Calculated properties

Formula, Space group, System, Theory, Remark, Result
lanthanum lutetium oxide (LaLuO3), P63/mmc, -, TM, doubtful, hole conductivity effective mass (directional harmonic mean) 2.697 m₀
LaGaTeS, Pm, -, DFT (r2SCAN), -, "hole conductivity effective mass (directional harmonic mean) 0.435 m₀; Voigt–Reuss–Hill shear modulus 28.23 GPa; modulus of elasticity (Hill average) 69.82 GPa; Poisson's ratio (Hill) 0.236; longitudinal sound velocity v_l (polycrystalline) 3.766 km/s; speed of sound (shear waves, polycrystal) 2.212 km/s"
NbCoTe2, P3m1, -, DFT (LDA), -, hole conductivity effective mass (directional harmonic mean) 0.954 m₀
Y2Ni2O5, P42/m, -, r²SCAN+rVV10, doubtful, hole conductivity effective mass (directional harmonic mean) 8.275 m₀
PdSe6I2, P-1, "sheet, 2 layers", r²SCAN+D3(BJ)-ATM, -, hole conductivity effective mass (directional harmonic mean) 1.090 m₀
K2TlAgH4, Imm2, -, DFT (r2SCAN), -, hole conductivity effective mass (directional harmonic mean) 0.417 m₀; median photon energy hν for optical transitions 3.639 eV
Sr2SbSnP, P21/m, -, OFR2, doubtful, hole conductivity effective mass (directional harmonic mean) 2.397 m₀
TlCdFBr2, P21/m, -, rev-vdW-DF2, doubtful, hole conductivity effective mass (directional harmonic mean) 1.351 m₀